Computed values

Crystal; System; Method; Remark; Anisotropic component (A∥ − A_iso)/2 of the ⁹¹Zr hyperfine tensor [MHz]
α-Al2O3; Zr_Al–Zn_Al, charge -1, spin 1/2, about C1 symmetry, nucleus: Zr with 6 O at 1.96 to 2.23 Å, part of the defect and with the most spin; PBEsol on HSE06 geometries; "hardly checked against measurements for such a metal; the orbital term is left out, and may be large; the isotropic part lacks core polarization"; 26.9
m-ZrO2; F_i–F_O, charge +1, spin 1/2, on the O site with 3 Zr at a mean 2.09 Å, about C1 symmetry, nucleus: Zr with 7 O at 2.06 to 2.27 Å, 2.16 Å from the atom with the most spin; r2SCAN on HSE06 geometries; "the isotropic part lacks core polarization; in a test radical the isotropic part was over 25% off the all-electron value"; -0.55